DFT results

[hybrid DFT (HSE06)] O vacancy with added 2 H near the interface of SiO2 on the polar faces of 4H-SiC, 0.7 Å inside the amorphous SiO2 layer from interface 2, which it forms with the C face ((000-1)) of 4H-SiC (remark: one site in one model; the passivant doesn't stay bonded at the defect; its depth differs with its charge; not checked against measurements): binding energy (positive if bound) relative to 2 free H atoms (charge +1 before and after) = 4.27 eV
[DFT (r2SCAN)] V_O + 2 H near the a-HfO2/a-SiO2 interface, distance from interface 1 into the amorphous HfO2: 2.7 Å (remark: one site in one model; includes a wider rearrangement of the stack; a lower structure may be missing; the passivant doesn't stay bonded at the defect; not checked against measurements): binding energy (positive if bound) relative to 2 free H atoms (Fermi level at the VBM of amorphous HfO2) = 8.55 eV
[DFT (r2SCAN)] V_O + 2 H near the a-Al2O3/a-SiO2 interface, distance from interface 1 into the amorphous Al2O3: 2.6 Å (remark: one site in one model; the passivant doesn't stay bonded at the defect; includes a wider rearrangement of the stack; not checked against measurements): binding energy (positive if bound) relative to 2 free H atoms (Fermi level at mid-gap of amorphous Al2O3) = 5.61 eV
[DFT (r2SCAN)] a Ga vacancy with added 2 H near the interface of Al2O3 on GaN(0001), 3.4 Å into the GaN from interface 1, the Ga face, (0001), of GaN against Al2O3 (remark: one site in one model; not checked against measurements): binding energy (positive if bound) relative to 2 free H atoms (charge 0 before and after) = 9.52 eV, binding energy (positive if bound) relative to 2 free H atoms (charge -1 before and after) = 9.99 eV, binding energy (positive if bound) relative to 2 free H atoms (Fermi level at the CBM of GaN) = 7.78 eV
[HISS] V_Al + 2 H near the a-Al2O3/a-InGaZnO4 interface, distance from interface 1 into the amorphous Al2O3: 1.8 Å (remark: one site in one model; not checked against measurements): binding energy (positive if bound) relative to 2 free H atoms (charge 0 before and after) = 10.53 eV, binding energy (positive if bound) relative to 2 free H atoms (charge -1 before and after) = 10.53 eV, binding energy (positive if bound) relative to 2 free H atoms (Fermi level at the VBM of amorphous InGaZnO4) = 11.66 eV, binding energy (positive if bound) relative to 2 free H atoms (Fermi level at mid-gap of amorphous InGaZnO4) = 10.53 eV
[HISS] an N vacancy with added 2 H near the interface of Al2O3 on Al0.25Ga0.75N(0001), 1.5 Å into the Al0.25Ga0.75N from interface 1, the Ga face, (0001), of Al0.25Ga0.75N against Al2O3 (remark: one site in one model; the defect moves or rebonds away from this site; includes a wider rearrangement of the stack; a lower state of another sort isn't counted; an unsure charge correction; its depth differs with its charge; not checked against measurements): binding energy (positive if bound) relative to 2 free H atoms (charge +3 before and after) = 4.00 eV, binding energy (positive if bound) relative to 2 free H atoms (Fermi level at mid-gap of Al0.25Ga0.75N) = 4.00 eV
[HISS] V_O + 2H defect close to the Al2SiO5/GaN(0001) interface, 0.8 Å into amorphous Al2SiO5 from interface 1 (Ga face, (0001), of GaN) (remark: one site in one model; a lower structure may be missing; the passivant doesn't stay bonded at the defect; its depth differs with its charge; not checked against measurements): binding energy (positive if bound) relative to 2 free H atoms (Fermi level at the VBM of GaN) = 9.45 eV
[DFT (r2SCAN)] V_N + 2H defect close to the interface of Si3N4 on the polar faces of GaN, 5.1 Å into amorphous Si3N4 from interface 1 (Ga face, (0001), of GaN) (remark: one site in one model; includes a wider rearrangement of the stack; its rebonding leaves an atom further out short of a bond; the passivant doesn't stay bonded at the defect; not checked against measurements): binding energy (positive if bound) relative to 2 free H atoms (charge +3 before and after) = 6.66 eV, binding energy (positive if bound) relative to 2 free H atoms (Fermi level at the VBM of GaN) = 6.66 eV
[hybrid DFT (HSE06)] a Ge vacancy with added 2 H near the interface of pseudomorphic Si0.5Ge0.5 on Si(001), 3.5 Å into the Si0.5Ge0.5 from interface 1 (remark: one site in one model; not checked against measurements): binding energy (positive if bound) relative to 2 free H atoms (charge -1 before and after) = 5.73 eV, binding energy (positive if bound) relative to 2 free H atoms (charge -2 before and after) = 5.39 eV, binding energy (positive if bound) relative to 2 free H atoms (Fermi level at mid-gap of Si0.5Ge0.5) = 5.80 eV, binding energy (positive if bound) relative to 2 free H atoms (Fermi level at the CBM of Si0.5Ge0.5) = 5.41 eV
[hybrid DFT (HSE06)] V_O + 2H defect close to the interface of SiO2 on the polar faces of GaN, 1.4 Å into amorphous SiO2 from interface 2 (N face, (000-1), of GaN) (remark: one site in one model; not checked against measurements): binding energy (positive if bound) relative to 2 free H atoms (charge +1 before and after) = 5.31 eV, binding energy (positive if bound) relative to 2 free H atoms (charge 0 before and after) = 4.62 eV, binding energy (positive if bound) relative to 2 free H atoms (Fermi level at the CBM of GaN) = 4.62 eV
[hybrid DFT (HSE06)] O vacancy with added 2 H near the interface of amorphous SiO2 on amorphous InGaZnO4 (model 2), distance from interface 1 into the amorphous SiO2: 0.4 Å (remark: one site in one model; includes a wider rearrangement of the stack; its depth differs with its charge; not checked against measurements): binding energy (positive if bound) relative to 2 free H atoms (charge 0 before and after) = 4.43 eV
[hybrid DFT (HSE06)] complex of one oxygen vacancy and 2 hydrogen atoms near the interface of orthorhombic-phase Hf0.5Zr0.5O2(100) on amorphous SiO2, 1.8 Å deep in the o-phase Hf0.5Zr0.5O2, relative to interface 1 (remark: one site in one model; the defect moves or rebonds away from this site; a nearby site is lower; a lower state of another sort isn't counted; not checked against measurements): binding energy (positive if bound) relative to 2 free H atoms (charge +2 before and after) = 2.41 eV
[HISS] an O vacancy with added 2 H near the interface of amorphous La2O3 on amorphous SiO2, 1.6 Å into the amorphous SiO2 from interface 1 (remark: one site in one model; not checked against measurements): binding energy (positive if bound) relative to 2 free H atoms (charge 0 before and after) = 5.18 eV, binding energy (positive if bound) relative to 2 free H atoms (Fermi level at the CBM of amorphous La2O3) = 5.18 eV